DFT results

We ran HSE06 ΔSCF on r2SCAN+rVV10 geometries on a C atom (in C9H17HfN2; bonded to H, 2 C and Hf; one of 5 alike) of the adsorbed product of the step HfCp(NMe2)3 → Hf(C5H5)(NMe2)2* + NMe2* on bare Si(100) in the p(2×2) buckled-dimer reconstruction (surface coverage 0.85 nm⁻²) (remark: not checked against measurements; the product may have lower forms) and found that its C 1s chemical shift ΔEb against C with H, 2 C and Hf neighbours in HfCp(NMe2)3 vapour is 0.22 eV.
We ran optB88-vdW//rev-vdW-DF2 on the reaction of adsorbed H2 with adsorbed Cl to form adsorbed HCl and adsorbed H on ruthenium (0001) (remark: not checked against measurements) and found that its energy of reaction with all species adsorbed separately is 1.25 eV.
We ran DD-r2SCAN on the H_i–N_O complex in MgO [Fm-3m, cubic] (ground-state structure at each charge state q) (remark: the pair may not be bound; not checked against measurements) and found that its charge-state -2 relaxation volume, Fermi level pinned to the valence band edge is 17.2 Å3, its Ω_rel for q = -2 with EF at the conduction-band minimum is -3.6 Å3, its lower bound over defect orientations of the formation energy change per unit tensile biaxial strain in the (001) plane, charge -2, Fermi level at VBM is -298 meV/%, its upper bound over defect orientations of the formation energy change per unit tensile biaxial strain in the (001) plane, charge -2, Fermi level at VBM is -258 meV/%, its dE_f/dε for uniaxial stress ∥ [110] (ε > 0 in tension, q = -2, EF = E_VBM, min. over orientations) is -147 meV/% and its maximum strain derivative of the defect formation energy over orientations, uniaxial tension along [110], charge state -2, Fermi level at the VBM is -115 meV/%.
When a Ga atom (bonded to 4 O; to 5 O without the defect; 3.48 Å from the defect) at an O vacancy (charge +2; the missing O was bonded to 1 In and 2 Ga; nearest metals Ga at 1.8 Å, Ga at 2.2 Å, In at 2.7 Å, Ga at 3.5 Å and Ga at 3.5 Å) in amorphous ternary oxide containing indium and gallium in a mole ratio of 1 to 2 is calculated with r2SCAN (remark: not checked against measurements; a learned potential made the glass; includes a lasting rearrangement of the glass; without the cell's charged background, about 0.2 eV higher per unit of positive charge; with the core hole its sign may differ), the initial-state Ga 1s binding energy relative to the average for gallium in the defect-free film is 0.04 eV and the initial-state gallium 1s core-electron binding energy minus that of the same atom without the defect is 0.22 eV.